Calculated properties

crystal, system, functional, remark, "log10(r_net / s⁻¹) per site at 150 °C, competing reactions neglected", "log10(r_net / s⁻¹) per site at 250 °C, competing reactions neglected", "log10(r_net / s⁻¹) per site at 350 °C, competing reactions neglected"
amorphous SiO2 with 4.1 OH per nm², "reaction O-H* + Ru(cymene)(chd) → O-Ru(chd)(cymene·H)* (Ru(cymene)(chd) = (1,3-cyclohexadiene)(p-cymene)ruthenium) at a full inhibitor layer of (dimethylamino)trimethylsilane (bound by SiMe3(NMe2) + H* → SiC3H9* + C2H7N; 2.8 per nm²), less one molecule per cell,, 1.45 nm² cell, gas at 10 Pa", transition-state theory on HSE06-D3(BJ)//r2SCAN+rVV10, "not checked against measurements; one patch of a glass that a learned potential made; the product can fall back, so it assumes a further step that takes 1 s; the slab has a lower form; with estimated vibrations", -24.8, -23.2, -22.1